| Compound | System | Functional | Remark | Result |
|---|---|---|---|---|
| SiH3(NMe2) adsorbed on aminated monoclinic HfO2(001), with 3.8 bridging NH2 and 3.8 bridging OH per nm² | coverage 0.95 per nm², intact | HSE06-D3//r2SCAN+rVV10 | not checked against measurements; the surface is metastable, as it has a lower form | E_ads (negative for stable adsorption) -0.70 eV |
| Se(SiMe3)2 adsorbed on α-cristobalite SiO2(101) with 4.9 single silanols per nm² | undissociated, 0.61 molecules/nm² | RPBE-D3//r2SCAN+rVV10 | the same calculation in r2SCAN+rVV10 missed its lab check | E_ads (negative for stable adsorption) -0.81 eV |
| adsorption of WF6 on bare hexagonal La2O3(0001) | undissociated, 0.83 molecules/nm² | ωB97M-V//r2SCAN+rVV10 | not checked against measurements; a bond of the surface opens | E_ads (negative for stable adsorption) -2.86 eV |
| COS(ads) on a-Al2O3, OH site density 7.2 /nm² | undissociated, 0.90 molecules/nm² | r2SCAN+rVV10 | not checked against measurements; one small patch, and a learned potential made the glass; the surface is metastable, as it has a lower form | E_ads (negative for stable adsorption) -0.47 eV |
| SiH2Cl2 adsorbate on the Si termination of TiSi2(111) (C54 structure) with an existing bromine adlayer of 8.8 atoms nm⁻² | 1.36 nm² surface supercell | RPBE//rev-vdW-DF2 | the same calculation in rev-vdW-DF2 missed its lab check on clean surfaces; the surface itself rearranges; the layer rearranges into a lower form than its reference; the search may have missed a lower arrangement of the layer; may include a further rebuilding of the surface; the layer is metastable | adsorption energy (negative values indicate binding) 0.15 eV |
| SiI4 adsorbate on a bare silicon (100) substrate, p(2×2) buckled-dimer surface | undissociated, 0.85 molecules/nm² | HSE06-D3//r2SCAN+rVV10 | the same calculation in r2SCAN+rVV10 missed its lab check; at best metastable, as a reacted form is lower in r2SCAN+rVV10 | E_ads (negative for stable adsorption) -1.25 eV |
| CH3CH(CH3)OH on Mo(110) | - | rev-vdW-DF2 | this method missed its lab check | adsorption energy (negative values indicate binding) -1.03 eV; formation energy (gas-phase references: CH4, H2O, H2) 1.11 eV |
| cyclo-CH2CH2CH2CH2CH2_ads at the Al/Rh-terminated RhAl(110) surface | - | r2SCAN+rVV10//rev-vdW-DF2 | the same calculation in rev-vdW-DF2 missed its lab check | adsorption energy (negative values indicate binding) -0.70 eV; ΔEf [CH4(g)/H2(g) reference] 3.23 eV |
| NH3 on Ru(0001) in the presence of preadsorbed EtCp (1.3 ligands/nm²) | 1.59 nm² surface supercell | rev-vdW-DF2 | this method missed its lab check on clean surfaces | adsorption energy (negative values indicate binding) -1.00 eV |